DFT results

| formula | case | theory | remark | result |
|---|---|---|---|---|
| F adatom on Mo(110) | 1.8 F atoms/nm², most stable site | rev-vdW-DF2 | - | max. host atom displacement 0.09 Å; host-lattice distortion energy E_dist 0.11 eV |
| B adatom on Rh(111) | 1.8 B atoms/nm², most stable site | rev-vdW-DF2 | - | max. host atom displacement 0.11 Å; host-lattice distortion energy E_dist 0.16 eV |
| saddle point for H migration into the Ir(111) surface | the most weakly bound atom of an adsorbed layer of 15.5 H atoms/nm² (9 per cell), with the others left on the surface, between its most stable site up to 2.15 Å deep and that 2.15 to 4.3 Å deep | rev-vdW-DF2 | - | max. host atom displacement (combined effect of all H in the cell) 0.14 Å; substrate distortion energy E_dist per cell from all hydrogen atoms combined 0.71 eV |
| saddle point for H migration into the Cu(110) surface | 1.8 H atoms/nm², between its most stable site on the surface and that up to 2.15 Å deep | rev-vdW-DF2 | - | max. host atom displacement 0.19 Å; host-lattice distortion energy E_dist 0.22 eV |
| atomic C on the Al/Sc-terminated Al3Sc(111) surface | 1.1 C atoms/nm², most stable site | rev-vdW-DF2 | - | max. host atom displacement 0.30 Å; host-lattice distortion energy E_dist 0.34 eV |
| saddle point for N migration into the Ru(10-10) surface | 1.4 N atoms/nm², between its most stable site on the surface and that up to 2.15 Å deep | rev-vdW-DF2 | - | max. host atom displacement 0.94 Å; host-lattice distortion energy E_dist 1.91 eV |
| subsurface N_i in NiSi2(111) (Si termination) | 2.0 N atoms/nm², most stable site up to 2.58 Å deep | rev-vdW-DF2 | a whole plane shifted sideways, so it may depend on the slab's size | max. host atom displacement 0.65 Å; host-lattice distortion energy E_dist 1.74 eV |
| O absorbed interstitially just beneath the NiAl(110) surface with Al/Ni termination | the most weakly bound atom of an adsorbed layer of 5.7 O atoms/nm² (4 per cell), with the others left on the surface, most stable site up to 2.15 Å deep | rev-vdW-DF2 | - | max. host atom displacement (combined effect of all O in the cell) 0.52 Å; substrate distortion energy E_dist per cell from all oxygen atoms combined 1.66 eV |